second intermediate in the aqueous oxidation of the Si-Ge bond of SiH2(OH)-Ge(GeH3)3 (a cluster model of SiGe) by peracetic acid, 3 further explicit waters, etchant at 1 mol/L, multistep oxidation; at this point: adduct by B3LYP-D4/C-PCM => Si-Ge distance (bond to the leaving group) 2.406 Å